Computed values

Experiment gives the interface of InP with CdS a valence band offset of 0.77 eV (InP's edge is the higher, (110) face, crystalline CdS on InP(110), photoemission). r2SCAN+rVV10 with dielectric-dependent hybrid r2SCAN band edges predicts that cubic CdS(110)/cubic InP(110) has a valence band lineup (CdS measured from InP) of -1.11 eV.